DFT results

Q: What does r²SCAN-L give for neutral antisite sulfur on the silver sublattice in silver iron sulfide in I4̄2d (40-atom simulation cell)?
A: The total magnetization of the cell is 1 Bohr magnetons and the maximum site-projected spin moment is 3.249 Bohr magnetons.

Task: estimate the DFT-PBEsol result for tungsten replacing tantalum in TaRhAl₂ in P4/mmm (substituted fraction x = 1/8).
Answer: substitution energy E_sub 0.81 eV